First-principles data

Sc4SeS4 in I4/m was studied in r2SCAN, where its cell volume per atom equals 19.9 A^3/atom.

Within r2SCAN+rVV10, the (011) surface of PdRuSbTe3 in P2_1 is found to have a surface energy γ of 0.93 J/m2.

pyrite-type PbO2 in Pa-3 was studied in r2SCAN, where its enthalpy of formation equals -0.93 eV per atom. Measurements on PbO2 (rutile, P42/mnm) find a formation enthalpy of -277 kJ/mol, or -0.957 eV/atom (298 K).

Ca4Y2WO8F4 in P-1 was studied in HSE06, where its calculated VBM–CBM gap equals 5.02 eV.